Crystal; Space group; Case; Functional; Result
Sb2Te; P-3m1, trigonal; (10-12) facet; r2SCAN+rVV10; work function 4.53 eV
Ca4Ti2Ta3N9; P2/m; -; DFT-PBEsol; energy of formation -1.48 eV/atom
Cu2AgSnP7; P2_1/m, monoclinic; temperature: 300; DFT-r2SCAN; "lattice thermal conductivity in its best direction at 300 K by the Boltzmann equation in r2SCAN 3.49 W/(m K); mean lattice thermal conductivity with one isotope of each element at 300 K by the Boltzmann equation in r2SCAN 2.87 W/(m K); share of the heat-carrying phonons' scattering that is by four-phonon collisions at 300 K by the Boltzmann equation in r2SCAN 12.0 %; free path beyond which half of the heat is carried at 300 K by the Boltzmann equation in r2SCAN 41.2 nm; lattice thermal conductivity along a at 300 K by the Boltzmann equation in r2SCAN 2.78 W/(m K); lattice thermal conductivity along b at 300 K by the Boltzmann equation in r2SCAN 2.54 W/(m K)"
Mo3ReC4; P-6m2, hexagonal; -; DFT-r2SCAN; volume 10.2 Å³/atom
Mg2InGa4; I4/mmm; (301) surface; DFT-r2SCAN; surface energy 0.73 J/m2
Ti2V7Ag3Cd4; P4/mmm; spin-orbit: if heavy; linear response in r2SCAN; electron-phonon coupling λ in r2SCAN, with any correction for spin-orbit coupling 1.66
Na2MgMnF6; R3, rhombohedral; -; HSE06, on the structure from r2SCAN+U; electronic permittivity 1.95
CaCdO2; R-3m; -; r2SCAN+rVV10; volume 13.2 Å³/atom
Hf3Be2C4; R-3m, rhombohedral; (10-17) facet; DFT-r2SCAN; surface energy 1.72 J/m2
Bi2FeInO6; R3, rhombohedral; -; r2SCAN+U; energy of formation -1.56 eV/atom
pyrochlore Lu2Ti2O7; Fd-3m; -; DFT-HSE06; calculated band gap 4.32 eV
Sr2CdSb2; Cmc2_1, orthorhombic; -; r2SCAN+rVV10; "shear modulus 21 GPa; Young's modulus 52 GPa"
RbAsP2O7; C2, monoclinic; -; DFT-r2SCAN; "density 3.20 g/cm³; energy above competing phases 41 meV/atom; cohesive energy 4.84 eV/atom"
BaMgSn2Te2O12; P312, trigonal; -; DFT-HSE06; calculated least direct gap 4.44 eV
PHF4; Pnma; -; r2SCAN+rVV10; "density 2.54 g/cm³; energy above competing phases 21 meV/atom; cohesive energy 3.86 eV/atom"
AgCuHgGeTe4; I-4, tetragonal; (213) facet; DFT-r2SCAN; surface energy 0.34 J/m2